Computed values

Within HSE06 on r2SCAN geometries, an O atom (bonded to 2 In, 1 Ga and 1 Zn at 1.91 to 2.20 Å) in a-InGaZnO4 model prepared by cooling at 3 K/ps (defect-free, quenched sample 1) (remark: such values missed their lab check; a learned potential made the glass) is found to have a NQCC C_Q for ¹⁷O of 3.98 MHz.
Within harmonic transition-state theory on RPBE//rev-vdW-DF2, hydrogen transfer from adsorbed SiH2N(C(CH3)(NCH3))(CH3) to the Ru(0001) surface leaving adsorbed SiHN(C(CH3)(NCH3))(CH3) is found to have a log10 kb (s⁻¹ per site, unit coverages) at 300 °C of 11.6.